Computed values

Within PET-OMat-S (machine-learned potential), LiRuCl6 in P-1 is found to have a formation energy from the elements of -0.94 eV/atom.
Within HSE, InAl3As2Sb2 in R3m (at 1.5 GPa) is found to have a theoretical E_gap of 1.19 eV.
Within GGA-PBEsol, Ge6Se5Te in C2/m is found to have a formation energy from the elements of -0.21 eV/atom.
Within GGA-PBEsol, Ir7Ga in Fm-3m is found to have a VRH Poisson's ratio of 0.268, an aggregate compressional wave velocity VP of 5.381 km s⁻¹, a polycrystalline transverse sound velocity of 3.031 km s⁻¹ and a θD^el of 416.2 K.
ZrMg5 in P2/m was studied in r²SCAN, where its crystal density equals 2.653 g/cc, its average nearest-neighbour interatomic distance equals 3.057 angstrom and its average distance from Zr to its 12 nearest neighbors equals 3.154 angstrom.
TaW3 in Immm (under biaxial strain of -1% in the (001) plane) was studied in EAM (force field), where its V/N equals 16.1 Å^3/atom.
Ca3Sn in Pm-3m was studied in HSE, where its average DOS within approximately ±0.2 eV of the Fermi level equals 0.142 states/eV per atom.
Within PET-MAD-S 1.6 (machine-learned potential), In2GaNAs2 in I-4m2 is found to have a formation energy from the elements of -0.18 eV/atom.
Within vdW-DF-cx, GaAl2P2Sb in I-4m2 is found to have a formation energy from the elements of -0.32 eV/atom.
Within LAK, AuCu3 in P6_3/mmc (lattice parameters set to PdCu3 values) is found to have a theoretical E_gap of 0.00 eV. As measured, unstrained AuCu3 (Fm-3m) has a band gap of 0 eV (a metal, no gap).
Within GGA-PBEsol, TlNaCdSnS4 in I-4 is found to have a formation energy from the elements of -0.62 eV/atom.
ordered Ta0.75Nb0.25W in Cmmm was studied in r²SCAN, where its length of lattice vector a equals 6.450 angstrom, its cell length b equals 9.135 angstrom, its c-axis length equals 4.558 angstrom, its crystal density equals 16.95 g/cc and its average nearest-neighbour interatomic distance equals 2.791 angstrom.